1. n = 2 Ruddlesden–Popper Ti2Sr3O7, Sr vacancy migration, ion charge: 2, path: the easiest that leads in all three directions: r²SCAN on a learned potential's paths 3D migration barrier 4.56 eV
2. alumotantite (TaAlO4), O vacancy migration, ion charge: -2, path: the easiest that leads in all three directions: r²SCAN on a learned potential's paths 3D migration barrier 1.99 eV
3. Ag2K2GeS4 [#70], Ag vacancy migration, ion charge: 1, path: the easiest that leads in all three directions: r²SCAN on a learned potential's paths 3D migration barrier 0.90 eV
4. Ni3Mg2Si [#166], migration of the Ni interstitial, path: the easiest that leads in all three directions: r²SCAN on a learned potential's paths 3D migration barrier 0.63 eV
5. AgTbBaTe3 [#63], migration of the Ag interstitial, ion charge: 1, path: the easiest that leads in all three directions: r²SCAN+rVV10 on a learned potential's paths 3D migration barrier 1.25 eV
6. Cd2OS [#122], migration of the Cd interstitial, ion charge: 2, path: the easiest that leads in all three directions: r²SCAN on a learned potential's paths 3D migration barrier 0.32 eV
7. M-TaGdO4, O vacancy migration, ion charge: -2, path: the easiest that leads in all three directions: r²SCAN on a learned potential's paths 3D migration barrier 1.03 eV
8. rhombohedral Bi2Se3 [#166], Se vacancy migration, ion charge: -2, path: the easiest that leads in all three directions: r²SCAN+rVV10 on a learned potential's paths 3D migration barrier 1.52 eV
9. D019 ZrNi3 [P63/mmc], Ni migration by the vacancy mechanism, path: the easiest that leads in all three directions: r²SCAN on a learned potential's paths 3D migration barrier 2.32 eV
10. rhombohedral Bi, Bi vacancy migration, path: the easiest that leads in all three directions: r²SCAN+rVV10 on a learned potential's paths 3D migration barrier 0.77 eV
11. Hg3Eu [#194], Hg vacancy migration, path: the easiest that leads in all three directions: r²SCAN on a learned potential's paths 3D migration barrier 0.36 eV
12. delta-Al3Ni2, migration of the Al interstitial, path: the easiest that leads in all three directions: r²SCAN on a learned potential's paths 3D migration barrier 1.36 eV